Calculated properties

1. the reaction Ir(EtCp)(CO)2* → Ir(CO)2* + (EtCp)* on Ir(111): harmonic transition-state theory on rev-vdW-DF2 (remark: this method missed its lab check on barriers; an adsorbate's ring lies on the surface, and has nearly left its metal) log10 of the rate constant of the forward reaction in s⁻¹ at 200 °C 9.1, log10 of the rate constant of the forward reaction in s⁻¹ at 300 °C 9.9, log10 of the rate constant of the forward reaction in s⁻¹ at 400 °C 10.4
2. amorphous Ga2O3, O atom (bonded to 3 Ga at 1.86 to 2.09 Å), defect-free, quenched sample 5: r2SCAN (remark: such values missed their lab check; a learned potential made the glass; the sign means little, as η is near 1) ¹⁷O NMR quadrupolar coupling parameter C_Q -4.39 MHz, quadrupolar asymmetry parameter η_Q 0.92
3. Al at the coincidence interface of Ir(111) with Al-terminated α-Al2O3(0001), one solute atom per 0.77 nm², matched at 3:1 surface cells, rotated by 30°, Al2O3 strained by -1.1% and -1.1%: r2SCAN (remark: not checked against measurements; an idealized interface, with no sites tried inside the Al2O3; the cell's two interfaces act on each other across the thin layer) surface segregation energy E_seg^surf relative to substitution in bulk Ir, solute on the Ir fracture surface (negative if bound) -0.41 eV
4. hydroxylated wurtzite ZnO(0001) with a bridging OH density of 5.6 × 10¹⁴ cm⁻², Zn atom (in HOZn; bonded to O, and to 2 O of the surface) of the adsorbed product of the step O-ZnEt* + OH → O-Zn(OH)* + Et (earlier: ZnEt2 binds at O-H and loses Et as C2H6), coverage 0.92 per nm²: HSE06 ΔSCF on r2SCAN+rVV10 geometries (remark: not checked against measurements; the slab has an unscreened polarization field; the product may have lower forms) Zn 2p3/2 XPS shift relative to Zn bonded to 2 C in diethylzinc vapor -3.25 eV
5. otherwise hydrogen-covered diamond (110) surface, reaction NH2* → NH* + H* (decomposition of an adsorbed fragment; the group's H moves to a surface C atom that is bonded to its site) at two bonded surface atoms (C-NH2 and bare C), 1.07 nm² cell: HSE06-D3(BJ)//r2SCAN+rVV10 with a ωB97M-V cluster correction (remark: r2SCAN+rVV10 missed its lab check on barriers) E_a 1.84 eV, barrier ΔE‡ to the back reaction 1.87 eV
6. reaction Al(CH3)2Cl* → Al(CH3)Cl* + CH3* on Al-terminated Al3Ta(110) precovered with 8.6 CH3O per nm², 1.4 nm² cell: rev-vdW-DF2 (remark: this method missed its lab check on clean surfaces' barriers; the layer has a lower arrangement that the search missed; the surface itself rearranges; the layer rearranges into a higher form than its reference, and a lower one may exist; the clean surface was searched harder than the layer; it binds differently on the clean surface; the clean surface's value is doubtful) transition-state energy relative to that on the clean surface, both referenced to the gas phase 2.32 eV
7. wurtzite GaN (P6_3mc), F-Li pair (F(i)–Li(Ga)), net spin 1 μB at charge -2 and 0 μB at charge -3: DD-r2SCAN (remark: the pair isn't bound at some charges) offset ΔQ of the potential energy curve minima for charge states -2 and -3 2.61 amu^½ Å, max. atomic displacement, -2/-3 0.36 angstrom
8. HfZrO4 (Pc), Ag on Hf's site, polar orthorhombic phase, Hf and Zr in alternate (001) planes, charge 0, spin 1/2, about C1 symmetry, nucleus: Zr with 7 O at 2.02 to 2.27 Å, 2.1 Å from the atom with the most spin: DD-PBE0 on HSE06 geometries (remark: not checked against measurements; the sign means little, as η is near 1) C_Q(⁹¹Zr) -29.3 MHz